Calculated properties

AlZn3Pt4Sr2 (space group #115), neutral antisite zinc on the platinum sublattice (Zn_Pt) (site 1 of 3), 40-atom cell, from the pure elements | r2SCAN | formation energy E_f 1.37 eV
Al3Ga4P3As4 (space group #8), neutral antisite arsenic on the aluminum sublattice (As_Al) (next to 1 As and 3 P), 28-atom cell, from the pure elements | r2SCAN+rVV10 | formation energy E_f 3.04 eV
CdGa5Al5O16 (space group Cm), neutral O vacancy (site 4 of 12), 27-atom cell, from the pure elements | LDA (remark: doubtful: it includes the strain energy of another functional's geometry) | formation energy E_f 5.81 eV
ordered Sc0.5In0.25Ga0.25N (space group #160), neutral antisite indium on the gallium sublattice (In_Ga), 32-atom cell, from the pure elements | PBEsol | formation energy E_f 0.84 eV
Y2MgS3 (space group #164), neutral sulfur monovacancy (V_S) (next to 6 Y), 24-atom cell, from the pure elements | SevenNet-l3i5 (machine-learned potential) | formation energy E_f 4.15 eV
Ga2IrLa5 (space group #55), neutral lanthanum monovacancy (V_La) (next to 1 Ir), 32-atom cell, from the pure elements | r2SCAN | formation energy E_f 2.72 eV
ZrTaC2 (space group R-3m), neutral Ta vacancy, 32-atom cell, from the pure elements | PBEsol | formation energy E_f 6.30 eV
InRu3Nb2 (space group #123), neutral indium monovacancy (V_In), 24-atom cell, from the pure elements | PBEsol | formation energy E_f 1.70 eV
ordered Hf0.75Ti0.25N (space group #123), neutral nitrogen monovacancy (V_N) (next to 2 Hf and 4 Ti), 32-atom cell, from the pure elements | MACE-MPA-0 (machine-learned potential) | formation energy E_f 2.87 eV
AlAuS2 (space group #13), neutral sulfur monovacancy (V_S), 32-atom cell, from the pure elements | r2SCAN+D3(BJ)-ATM (remark: doubtful: it includes the strain energy of another functional's geometry) | formation energy E_f 2.06 eV
Mg2LaSi2 (space group P4/mmm), neutral Si vacancy, 40-atom cell, from the pure elements | MS1 (remark: doubtful: it includes the strain energy of another functional's geometry) | formation energy E_f 1.19 eV
TaHfC2 (space group #166), neutral tantalum monovacancy (V_Ta), 28-atom cell, from the pure elements | r2SCAN | formation energy E_f 6.04 eV